Calculated properties

r2SCAN run on CoFeN2 (space group P-4m2) finished: bulk modulus = 145 GPa
r2SCAN run on trigonal SrCuRhS₃ (space group #162) finished: bulk modulus = 88 GPa
r2SCAN run on tetragonal Pt₆SnBi (space group #99) finished: bulk modulus = 155 GPa
r2SCAN run on TlBa2IrNb2O9 (space group R-3m) finished: bulk modulus = 112 GPa
r2SCAN run on triclinic Sr₅CuIr₄O₁₈ (space group #1) finished: bulk modulus = 60 GPa
PBEsol run on monoclinic Co₆Ir₄Zn₂Ga₇Al (space group #12) finished: bulk modulus = 213 GPa
r2SCAN run on tetragonal YTaO₄ (space group #141) finished: bulk modulus = 138 GPa
r2SCAN+rVV10 run on hexagonal RbNbTe₂ (space group #194) finished: bulk modulus = 49 GPa
r2SCAN run on tetragonal Mn₂C (space group #141) finished: bulk modulus = 108 GPa
r2SCAN+rVV10 run on triclinic K₁₀H(CH₃)(CN₂)₄ (space group #2) finished: bulk modulus = 30 GPa
r2SCAN run on monoclinic Ta₆B₄C₅ (space group #12), non-spin-polarized finished: bulk modulus = 320 GPa
r2SCAN run on orthorhombic Zr₃Pd₄P₃ (space group #62) finished: bulk modulus = 179 GPa
r2SCAN run on tetragonal La₃Tl₂ (space group #127) finished: bulk modulus = 47 GPa
r2SCAN+U run on triclinic Zn₃Mn₂Ta₆O₂₀ (space group #1) finished: bulk modulus = 144 GPa
r2SCAN+rVV10 run on cubic ZnInF₃ (space group #221) finished: bulk modulus = 90 GPa
r2SCAN+rVV10 run on monoclinic CrTc₉As₁₉Te (space group #6) finished: bulk modulus = 138 GPa
r2SCAN run on monoclinic CoTaTe₂ (space group #14) finished: bulk modulus = 29 GPa
r2SCAN+U run on AgV2O6 (space group P-1) finished: bulk modulus = 100 GPa
r2SCAN+U run on Ba5Fe5In2(SO4)12 (space group P-1) finished: bulk modulus = 40 GPa
r2SCAN run on cubic KRuO₃ (space group #221) finished: bulk modulus = 188 GPa
r2SCAN+rVV10 run on trigonal Ba₃TeS₂ (space group #164) finished: bulk modulus = 41 GPa
r2SCAN run on tetragonal Hf₂GeSiAs₂ (space group #115) finished: bulk modulus = 127 GPa
r2SCAN+U run on orthorhombic Fe₂RhBO₆ (space group #62) finished: bulk modulus = 204 GPa
r2SCAN+U run on triclinic FeAsO₄ (space group #2) finished: bulk modulus = 37 GPa
r2SCAN run on hexagonal CsNb₁₆C₈P₄Se₈ (space group #187) finished: bulk modulus = 59 GPa
r2SCAN run on orthorhombic Ba₂Ag₂O₅ (space group #55) finished: bulk modulus = 96 GPa
r2SCAN run on Rb2Co3Ga13 (space group Pmma) finished: bulk modulus = 54 GPa
r2SCAN run on AgSb2O6 (space group C2/m) finished: bulk modulus = 112 GPa
r2SCAN run on orthorhombic NaSr₄Ir₁₂B₁₂ (space group #22) finished: bulk modulus = 174 GPa
r2SCAN run on hexagonal LaPt (space group #194) finished: bulk modulus = 87 GPa
r2SCAN run on rhombohedral LiTlBa₂Mg₄Cr₂O₈(PO₄)₄ (space group #146) finished: bulk modulus = 52 GPa
r2SCAN+rVV10 run on tetragonal CuIn₅Te₈ (space group #111) finished: bulk modulus = 31 GPa